{"compound": "monoclinic WO3", "space_group": "P21/c", "system": "+2.4% biaxial strain in the (100) plane, other dimensions held", "method": "PBEsol", "mean distance to the nearest neighbour [Å]": 1.809, "shortest distance from O to its first shell of neighbours [Å]": 1.783}
{"compound": "Nb4AlC3", "space_group": "P63/mmc", "system": "+1.5% uniaxial strain along [1-100], other dimensions held", "method": "PBEsol", "mean distance to the nearest neighbour [Å]": 2.274, "shortest distance from C to its first shell of neighbours [Å]": 2.153, "longest distance from C to its first shell of neighbours [Å]": 2.256}
{"compound": "LuGa2AlO6", "space_group": "Cm", "system": "+3% biaxial strain in the (001) plane, other dimensions held", "method": "PBE", "mean distance to the nearest neighbour [Å]": 1.892, "shortest distance from O to its first shell of neighbours [Å]": 1.770, "longest distance from O to its first shell of neighbours [Å]": 2.293}
{"compound": "PbHfO3", "space_group": "P4mm", "system": "on the lattice of PbTiO3", "method": "r2SCAN", "mean distance to the nearest neighbour [Å]": 2.068, "mean distance from the Hf site to its 5 nearest neighbours [Å]": 1.984}
{"compound": "CuScF2Br2", "space_group": "P4mm", "system": "on the lattice of CuScF2Cl2", "method": "PBE+D3(BJ)", "mean distance to the nearest neighbour [Å]": 2.258, "mean distance from the Br site to its first shell of neighbours [Å]": 2.522}
{"compound": "GeSi3C4", "space_group": "P3m1", "system": "+1.5% biaxial strain in the (0001) plane, other dimensions held", "method": "PBEsol", "mean distance to the nearest neighbour [Å]": 1.906, "shortest distance from C to its first shell of neighbours [Å]": 1.883, "longest distance from C to its first shell of neighbours [Å]": 2.000}
{"compound": "Ga-II", "space_group": "I-43d", "system": "+3% uniaxial strain along [110], other dimensions held", "method": "PBE", "mean distance to the nearest neighbour [Å]": 2.864, "shortest distance from Ga to its first shell of neighbours [Å]": 2.863, "longest distance from Ga to its first shell of neighbours [Å]": 2.919}
{"compound": "ZrMoN2", "space_group": "R-3m", "system": "on the lattice of ZrTiN2", "method": "PBEsol", "mean distance to the nearest neighbour [Å]": 2.185, "mean distance from the Mo site to its 6 nearest neighbours [Å]": 2.176}
{"compound": "Ba2TiMnO6", "space_group": "P4/mmm", "system": "on the lattice of Ba2ZrMnO6", "method": "PBE", "mean distance to the nearest neighbour [Å]": 2.190, "mean distance from the Ti site to its 6 nearest neighbours [Å]": 2.054}
{"compound": "Sr2IrO4", "space_group": "I4/mmm", "system": "on the lattice of Sr2HfO4", "method": "PBE", "mean distance to the nearest neighbour [Å]": 2.185, "mean distance from the Ir site to its 6 nearest neighbours [Å]": 2.064}
{"compound": "GeSiO4", "space_group": "C222_1", "system": "+1% biaxial strain in the (010) plane, other dimensions held", "method": "PBEsol", "mean distance to the nearest neighbour [Å]": 1.648, "shortest distance from Si to its first shell of neighbours [Å]": 1.628, "longest distance from Si to its first shell of neighbours [Å]": 1.630}
{"compound": "Sb6Al2N7P", "space_group": "Cm", "system": "on the lattice of In6Al2N7P", "method": "PBE", "mean distance to the nearest neighbour [Å]": 2.087, "mean distance from the Sb site to its first shell of neighbours [Å]": 2.338}
{"compound": "MoVC2", "space_group": "Pmma", "system": "+1.5% biaxial strain in the (010) plane, other dimensions held", "method": "PBE", "mean distance to the nearest neighbour [Å]": 2.173, "shortest distance from V to its first shell of neighbours [Å]": 2.159, "longest distance from V to its first shell of neighbours [Å]": 2.172}
{"compound": "SnGa2O4", "space_group": "Ama2", "system": "+4.5% shear strain between [001] and [100]", "method": "PBEsol", "mean distance to the nearest neighbour [Å]": 1.884, "shortest distance from Sn to its first shell of neighbours [Å]": 2.131, "longest distance from Sn to its first shell of neighbours [Å]": 2.256}
{"compound": "WMo2S6", "system": "sheet, +2.4% biaxial strain in its plane", "method": "PBE", "mean distance to the nearest neighbour [Å]": 2.430, "height between the outermost atoms [Å]": 3.081, "shortest distance from S to its first shell of neighbours [Å]": 2.429, "longest distance from S to its first shell of neighbours [Å]": 2.434}
{"compound": "ZrNiSi4", "space_group": "R-3m", "system": "on the lattice of TiNiSi4", "method": "PBEsol", "mean distance to the nearest neighbour [Å]": 2.306, "mean distance from the Zr site to its 8 nearest neighbours [Å]": 2.674}
{"compound": "ScNi6AsP3", "space_group": "P-6m2", "system": "+2.4% uniaxial strain along [0001], other dimensions held", "method": "PBE", "mean distance to the nearest neighbour [Å]": 2.332, "shortest distance from Ni to its first shell of neighbours [Å]": 2.202, "longest distance from Ni to its first shell of neighbours [Å]": 2.797}
{"compound": "W3Nb3Al2C4", "space_group": "P3m1", "system": "on the lattice of Ti3Nb3Al2C4", "method": "r2SCAN", "mean distance to the nearest neighbour [Å]": 2.275, "mean distance from the W site to its first shell of neighbours [Å]": 2.158}
{"compound": "BaHf2O5", "space_group": "C2/m", "system": "on the lattice of BaTi2O5", "method": "PBEsol", "mean distance to the nearest neighbour [Å]": 2.014, "mean distance from the Hf site to its first shell of neighbours [Å]": 2.006}
{"compound": "CuSbF2Br2", "space_group": "P4mm", "system": "on the lattice of CuSbF2Cl2", "method": "PBE+D3(BJ)", "mean distance to the nearest neighbour [Å]": 2.345, "mean distance from the Br site to its first shell of neighbours [Å]": 2.576}
{"compound": "PtPd", "space_group": "R-3m", "system": "on the lattice of FePd", "method": "PBE", "mean distance to the nearest neighbour [Å]": 2.684, "mean distance from the Pt site to its 12 nearest neighbours [Å]": 2.700}
{"compound": "WMo3S8", "space_group": "Pmm2", "system": "+1.5% biaxial strain in the (010) plane, other dimensions held", "method": "r2SCAN+D3(BJ)", "mean distance to the nearest neighbour [Å]": 2.411, "shortest distance from W to its first shell of neighbours [Å]": 2.406, "longest distance from W to its first shell of neighbours [Å]": 2.414}
{"compound": "NaSbO3", "space_group": "R-3", "system": "on the lattice of AgSbO3", "method": "PBE", "mean distance to the nearest neighbour [Å]": 2.098, "mean distance from the Na site to its 3 nearest neighbours [Å]": 2.381}
{"compound": "AlCu", "space_group": "P-6m2", "system": "+2% uniaxial strain along [1-100], other dimensions held", "method": "PBEsol", "mean distance to the nearest neighbour [Å]": 2.581, "shortest distance from Al to its first shell of neighbours [Å]": 2.581, "longest distance from Al to its first shell of neighbours [Å]": 2.800}
{"compound": "Al6As5Sb", "space_group": "P3m1", "system": "+1% biaxial strain in the (0001) plane, other dimensions held", "method": "PBE", "mean distance to the nearest neighbour [Å]": 2.506, "shortest distance from As to its first shell of neighbours [Å]": 2.489, "longest distance from As to its first shell of neighbours [Å]": 2.526}
{"compound": "SnSTe", "system": "sheet, +0.5% biaxial strain in its plane", "method": "PBE", "mean distance to the nearest neighbour [Å]": 2.734, "height between the outermost atoms [Å]": 10.47, "shortest distance from Sn to its first shell of neighbours [Å]": 2.611, "longest distance from Sn to its first shell of neighbours [Å]": 2.956}
{"compound": "HgPbSe2", "space_group": "P4/mmm", "system": "on the lattice of HgPbS2", "method": "PBEsol", "mean distance to the nearest neighbour [Å]": 2.832, "mean distance from the Se site to its 6 nearest neighbours [Å]": 2.842}
{"compound": "RbKAu6S4", "space_group": "Cm", "system": "-2.25% uniaxial strain along [001], other dimensions held", "method": "PBE", "mean distance to the nearest neighbour [Å]": 2.488, "shortest distance from K to its first shell of neighbours [Å]": 3.232, "longest distance from K to its first shell of neighbours [Å]": 3.988}
{"compound": "hexagonal BN", "system": "-4.5% biaxial strain in the (0001) plane, other dimensions held", "method": "rev-vdW-DF2", "mean distance to the nearest neighbour [Å]": 1.385, "shortest distance from B to its first shell of neighbours [Å]": 1.385, "longest distance from B to its first shell of neighbours [Å]": 1.385}
{"compound": "GeSi5N8", "space_group": "Pm", "system": "+2.4% biaxial strain in the (010) plane, other dimensions held", "method": "LDA", "mean distance to the nearest neighbour [Å]": 1.760, "shortest distance from Ge to its first shell of neighbours [Å]": 1.813, "longest distance from Ge to its first shell of neighbours [Å]": 1.858}
{"compound": "MgGeN2", "space_group": "R3m", "system": "+1.5% biaxial strain in the (0001) plane, other dimensions held", "method": "PBEsol", "mean distance to the nearest neighbour [Å]": 1.890, "shortest distance from Mg to its first shell of neighbours [Å]": 2.012, "longest distance from Mg to its first shell of neighbours [Å]": 2.157}
{"compound": "Sb2ScAlO6", "space_group": "C2/m", "system": "on the lattice of Sb2FeAlO6", "method": "PBEsol", "mean distance to the nearest neighbour [Å]": 1.899, "mean distance from the Sc site to its 6 nearest neighbours [Å]": 1.944}